Simulation summary

formula & system & method & remark & result \\
\hline
isolated Pt adatom on strained Ru(0001) (in-plane ε$_{xx}$ = ε$_{yy}$ = −1.5%) & - & transition-state theory on RPBE with r2SCAN+rVV10's prefactor & not checked against measurements & adatom hop rate per path along the easy diffusion direction at 25 °C 5.7e+08 s⁻¹; adatom hop rate per path along the easy diffusion direction at 100 °C 2.8e+09 s⁻¹; adatom hop rate per path along the easy diffusion direction at 250 °C 1.8e+10 s⁻¹; adatom hop rate per path along the easy diffusion direction at 400 °C 4.9e+10 s⁻¹ \\
Si3N4 on the polar faces of GaN & N atom (bonded to 3 Ga at 1.81 to 1.88 Å; 3.0 Å from the defect's centre; 1.0 Å into the GaN from the interface at the N face (000-1) of GaN) at an N vacancy (charge +1; 3.3 Å into the GaN from the interface at the N face (000-1) of GaN) in a stack & HSE06 ΔSCF & atoms' shifts narrowly missed their lab check; one small model of the interface & ΔE$_B$(N 1s) relative to the same atom in the defect-free system 0.74 eV \\
α-cristobalite SiO$_2$(101) with 4.9 NH$_2$ per 100 Å² & etch step (*O)3SiF + HF(g) → (*O)2SiF2 + *OH (HF breaking the Si-O back bond), 1.63 nm² cell & r2SCAN+rVV10 & not checked against measurements; the surface is metastable, as it has a lower form & adsorption energy ΔE$_{ads}$ of the unreacted species (more negative = more strongly bound) -0.68 eV; energy of reaction (infinitely separated reactants to product) 0.03 eV; E(product) − E(separated reactants) at the best site found -0.51 eV \\
pair of neighbouring O_Te substitutional defects in the same plane of a free-standing 2H-MoTe$_2$ monolayer & - & DFT-HSE06 & such values missed their lab check & (+1/0) thermodynamic transition level above the valence band edge -0.15 eV; donor ionization energy (+1/0) 1.72 eV; charge-state transition energy E(+1/0) on the absolute vacuum scale -5.36 eV; acceptor ionization energy (0/−1) 1.34 eV; (0/−1) thermodynamic transition level below the conduction band edge 0.23 eV; charge-state transition energy E(0/-1) on the absolute vacuum scale -3.87 eV \\